Calculations on Na3LiC4N4 (space group Pm, #6) with r2SCAN (remark: doubtful) yield an average electron effective mass of 2.13 m0.

With r2SCAN, we obtain for CsTaP2O8 (space group C2/m, #12) (remark: doubtful) an average electron effective mass of 1.26 m0.

With LDA, we obtain for Ca3Ag2F8 (space group P2/m, #10) an average electron effective mass of 0.90 m0.

Calculations on Mg4Ti2SiGeN8 (space group Pm, #6) with r2SCAN yield an average electron effective mass of 1.27 m0.